Calculated properties

Formula, Space group, Case, Theory, Remark, Result
AlN, P63mc, "interstitial Mg at the threading screw (c-type) dislocation, Burgers vector [0001], line along [0001], lowest core structure found, one defect per 10.0 Å of line", r2SCAN, "this method missed its lab check in Si; the core shifts or is rebuilt, so it depends on the defects' spacing", binding energy to the dislocation (positive = attractive) at a Fermi level 1.18 eV above the VBM 4.37 eV; binding energy to the dislocation (positive = attractive) at a Fermi level 3.33 eV above the VBM 8.42 eV
NH₂/NH-terminated β-Si₃N₄(0001) with 6.0 NH₂ nm⁻² and 6.0 NH nm⁻², -, "Si atom (in Cl4Si2; bonded to 3 Cl and Si) of the adsorbed product of the step N-Si(SiCl3)Cl2* + H → N-Si(SiCl3)Cl* + HCl (earlier: Si2Cl6 binds at N-H and loses Cl as HCl; SiCl3 = trichlorosilyl), adsorbate coverage of 0.67 per nm²", HSE06 ΔSCF on r²SCAN+rVV10 geometries, "its lab check passed, but had no case like this; the product may have lower forms", binding energy E_b of the silicon 2p3/2 level with respect to the vacuum level of the surface without adsorbates (calibrated to one measured line) 107.20 eV; silicon 2p3/2 core-electron binding energy shift (ΔCEBE) from the same level in the substrate 2.53 eV
SiHCl2 adsorbed on Ru/Si-terminated CsCl-type RuSi(110) precovered with 16.5 Ru per nm², -, 0.97 nm² cell, rev-vdW-DF2, the surface itself rearranges; the program warned about an electronic state; an adsorbed state may be short-lived, "shortest Cl-Ru distance (adsorbate Cl, surface Ru) 2.42 Å; shortest Si-Ru distance (adsorbate Si, surface Ru) 2.25 Å; longest Cl-Si bond length in the adsorbate 2.30 Å; intramolecular Si–H bond length of the adsorbed species 1.49 Å"
Al(CH3CH(CH2)CH3)(dmap) adsorbed on Al/Cu-terminated θ-CuAl2(101), -, dmap: 1-dimethylamino-2-propoxide, optB88-vdW//rev-vdW-DF2, the same calculation in rev-vdW-DF2 missed its lab check, "formation energy with Al(s), CH₄(g), H₂O(g), NH₃(g) and H₂(g) as reference species 3.56 eV"
"amorphous mixed oxide of indium, gallium and zinc in the atomic proportions 4:1:1", -, "O atom (bonded to 1 In, 1 Ga and 1 Zn; to 2 In, 1 Ga and 1 Zn without the defect; 2.86 Å from the defect) at an O vacancy (charge +2; the missing O was bonded to 2 In and 1 Ga; nearest metals In at 2.5 Å, Ga at 2.6 Å, In at 2.6 Å, In at 3.2 Å and In at 3.5 Å)", HSE06 on r²SCAN geometries, "such values missed their lab check; a learned potential made the glass; the sign means little, as η is near 1", ¹⁷O quadrupole coupling C_Q (eQV_zz/h) -4.39 MHz
the reaction Mo(C6H6)2* → Mo(C6H6)* + C6H6* on Mo(110) precovered with 9.1 NH per nm², -, 1.75 nm² cell, r²SCAN+rVV10//rev-vdW-DF2, "the same calculation in rev-vdW-DF2 missed its lab check on clean surfaces' barriers; the layer rearranges into a higher form than its reference, and a lower one may exist; the layer has a lower arrangement that the search missed; the barrier may be too high, as the path starts above the reactants' lowest state; the saddle has no imaginary mode on a rigid slab; DFT didn't follow the whole path", E_a from the adsorbed reactant 1.22 eV
TiAl3, I4/mmm, "Nb on Al's site, the lowest of the inequivalent sites, rich limits set by the pure elements or spontaneous vacancies, ignoring other compounds", PBEsol on r²SCAN geometries, not checked against measurements, "defect formation energy of dissolved Nb, Ti-rich chemical potentials, bulk Nb reference 0.08 eV; defect formation energy of dissolved Nb, Al-rich chemical potentials, bulk Nb reference 0.62 eV"
gaseous CCl2Br2, -, name: dibromodichloromethane, ωB97M-V//ωB97X-D3(BJ), -, Br 4p weight in the excess-electron MO of the relaxed anion 56 %; C 2p weight in the excess-electron MO of the relaxed anion 20 %; C 2s weight in the excess-electron MO of the relaxed anion 10 %; Cl 3p weight in the excess-electron MO of the relaxed anion 9 %
"amorphous mixed oxide of indium, gallium and zinc in the atomic proportions 2:1:1", -, "In atom (bonded to 5 O; 3.53 Å from the defect) at an O vacancy (charge +2; the missing O was bonded to 3 In and 1 Zn; nearest metals In at 2.2 Å, In at 2.4 Å, In at 2.4 Å, Zn at 2.9 Å and Ga at 3.5 Å)", r2SCAN, "not checked against measurements; a learned potential made the glass; includes a lasting rearrangement of the glass; without the cell's charged background, about 0.2 eV higher per unit of positive charge; with the core hole its sign may differ", initial-state In 1s core-level binding energy shift relative to the In average in the defect-free film 0.25 eV; initial-state In 1s core-level binding energy shift relative to the same atom in the defect-free structure 0.03 eV
decomposition of adsorbed CHCHCH to adsorbed C₂H₂ and adsorbed CH on the Pt(111) surface, -, -, RPBE//rev-vdW-DF2, not checked against measurements, reaction energy with each species adsorbed separately -0.44 eV
"amorphous mixed oxide of indium, gallium and zinc in the atomic proportions 2:3:1", -, "In atom (neighbours O at 2.07, 2.11, 2.27 and 2.38 Å; H at 1.78 Å; nearest metal Ga at 3.28 Å; 1.65 Å from the defect) at an O vacancy holding one H (charge -1; as H on metal; the missing O was bonded to 2 In and 1 Ga; nearest metals In at 1.6 Å, Ga at 2.4 Å, In at 2.4 Å, Ga at 2.8 Å and Zn at 3.1 Å)", HSE06 ΔSCF on r²SCAN geometries, "not checked against measurements; a learned potential made the glass; metals trap two of the electrons, and in HSE06 such forms are almost never as stable as charge +1; without the cell's charged background, about 0.2 eV higher per unit of positive charge", In 3d core-level shift (CLS) from the mean In binding energy in the pristine film -0.24 eV
silicon-I, -, "substitutional S atom paired with Ni at an interstitial site, charge +1, spin 1/2, about C1 symmetry, nucleus: Si with 1 Ni at 2.28 Å and 3 Si at 2.31 to 2.34 Å, 2.28 Å from the atom with the most spin", r²SCAN on HSE06 geometries, -, integrated spin magnetization in the atom's Voronoi volume 0.171 electrons
polar o-phase (Pca21) HfO₂ (100) film with 6 layers of metal ions and vacuum on both sides, -, "polar axis c, 1×2 cell, bare, 1 Nb for Hf and 1 N for O per 51 Å² cell, dopants in the outermost cation layer", r²SCAN+rVV10, not checked against measurements; the doped film is only metastable, Nb incorporation energy from monoclinic NbON with monoclinic HfO₂ formed -0.337 eV per Nb; doping-induced shift of the dopant-side vacuum level relative to the far-side vacuum level -0.29 eV
Si₂H₆* → 2 SiH₃* on Cl-precovered Ru(0001) (5.9 Cl/nm²), -, periodic surface cell of 1.02 square nanometres, r²SCAN+rVV10//rev-vdW-DF2, "the same calculation in rev-vdW-DF2 missed its lab check on clean surfaces' barriers; an adsorbate has partly split; it may split as it lands; the barrier may be too low, as DFT didn't follow the whole path", E_a from the adsorbed reactant 0.45 eV
zinc oxide (ZnO), P6₃mc, "interstitial Cu at the threading mixed (a+c) dislocation, b = 1/3⟨11-23⟩, line direction [0001], slip plane (1-100), lowest-energy core found, one defect every 10.4 Å along the line", dielectric-dependent r²SCAN hybrid on r²SCAN geometries, the same calculation in r2SCAN missed its lab check in Si; may not be converged with the cell's size, binding energy to the dislocation in charge state +1 (positive = attractive) 1.84 eV
MoOCl4 adsorbed on Si-terminated tetragonal MoSi2(112) precovered with 6.5 CH3 per nm², -, 1.24 nm² cell, rev-vdW-DF2, "the surface itself rearranges; the layer rearranges into a higher form than its reference, and a lower one may exist; an adsorbed state may be short-lived; the layer has a lower arrangement that the search missed; may include a further rebuilding of the surface", "shortest Mo-Si distance (adsorbate Mo, surface Si) 2.40 Å; shortest bond from adsorbate Mo to surface Mo 2.72 Å; shortest Cl-Si distance (adsorbate Cl, surface Si) 2.21 Å; shortest O-Si distance (adsorbate O, surface Si) 1.67 Å; shortest O-Mo distance (adsorbate O, surface Mo) 2.12 Å; longest Mo-Cl bond length in the adsorbate 2.58 Å"
clean β-Ga₂O₃(010) surface, -, "Si atom (in H5Si2; bonded to 2 H and Si, and to O of the surface) of reacted Si2H6 (split into H5Si2 (on O) and H (on Ga)), adsorbate coverage of 0.73 per nm²", HSE06 ΔSCF on r²SCAN+rVV10 geometries, "its lab check passed, but had no case like this; the surface is metastable, as it has a lower form; other products may be lower", binding energy E_b of the silicon 2p3/2 level with respect to the vacuum level of the surface without adsorbates (calibrated to one measured line) 107.21 eV
aqueous [Pb(C5H7O2)(OH)], -, "trigonal pyramidal, singlet, ligand bound by 2 carbonyl O; ligand, in any protonation state: acetylacetonate", ωB97M-V/SMD//B3LYP-D4 with 12 explicit outer waters, -, combined IAO charge of all outer-sphere H2O molecules -0.30 e
the reaction Rh(EtCp)(cod)* → Rh(cyclo[C(CHCH3)CHCHCHCH])(cod)* + H* on Rh(111) precovered with 5.7 NH per nm², -, "1.57 nm² cell, cod: 1,5-cyclooctadiene", harmonic transition-state theory on rev-vdW-DF2, "this method missed its lab check on clean surfaces' barriers; may be too fast, as any rise to the separated fragments isn't counted", decadic logarithm of the forward rate coefficient in s⁻¹ at 200 °C 2.4; decadic logarithm of the forward rate coefficient in s⁻¹ at 300 °C 4.3; decadic logarithm of the forward rate coefficient in s⁻¹ at 400 °C 5.7
the reaction H2* → 2 H* on Ir(211) precovered with 2.2 (MeCp) per nm², -, 1.82 nm² cell, r²SCAN+rVV10//rev-vdW-DF2, "the same calculation in rev-vdW-DF2 missed its lab check on clean surfaces' barriers; the barrier may be too high, as the path starts above the reactants' lowest state; the saddle is mainly another motion than the bond's breaking", "reverse reaction barrier with respect to separately adsorbed products 1.67 eV; E_a,app (from the gas-phase reactant) 0.31 eV"
the reaction W(CH3C(CH2)(CH3)N)((CH3)3CN)(N(CH3)2)2* → W((CH3)3CN)(N(CH3)2)2* + CH3C(CH2)(CH3)N* on W(110), -, -, harmonic transition-state theory on optB88-vdW//rev-vdW-DF2, "the same calculation in rev-vdW-DF2 missed its lab check on barriers; the barrier may be far too high, as the top wasn't joined to the reactant; no saddle, as the path falls straight to the products", decadic logarithm of the forward rate coefficient in s⁻¹ at 200 °C 4.9; decadic logarithm of the forward rate coefficient in s⁻¹ at 300 °C 6.3; decadic logarithm of the forward rate coefficient in s⁻¹ at 400 °C 7.4; log10 of the reverse reaction rate per site in s⁻¹ at unit coverages and 300 °C -5.0
polar orthorhombic ZrO₂ (space group Pca2_1) with 3.12% of the cations replaced by Si and 3.12% by Ce, -, "fully relaxed, one Zr₃₀SiCeO₆₄ SQS, uniform switching through the tetragonal P4_2/nmc structure", r2SCAN, the same calculation in r2SCAN+rVV10 missed its lab check; probably an upper bound; real films switch at far lower fields, "homogeneous-switching coercive field from the path's steepest slope, forward 4.1 MV/cm; backward intrinsic coercive field (maximum-slope estimate from the switching path) 7.2 MV/cm"
"amorphous mixed oxide of indium, gallium and zinc in the atomic proportions 1:2:1", -, "O atom (bonded to 1 In, 1 Ga and 1 Zn; 3.03 Å from the defect) at an O vacancy holding one H (charge +1; as H on metal; the missing O was bonded to 1 In and 2 Ga; nearest metals Ga at 1.6 Å, Ga at 2.8 Å, In at 2.8 Å, In at 2.9 Å and Zn at 3.2 Å)", r2SCAN, "not checked against measurements; a learned potential made the glass; without the cell's charged background, about 0.2 eV higher per unit of positive charge; with the core hole its sign may differ", initial-state O 1s core-level binding energy shift relative to the O average in the defect-free film 0.25 eV; initial-state O 1s core-level binding energy shift relative to the same atom in the defect-free structure 0.15 eV
alpha-Al2O3, R-3c, "C on O's site next to Ca on Al's site, in its lowest form at each charge", DD-r²SCAN, not checked against measurements, "relaxation volume ΔV_rel of the -1 charge state, Fermi energy at the valence band edge 17.7 Å³; Ω_rel for q = -1 with E_F at the conduction-band minimum 9.6 Å³"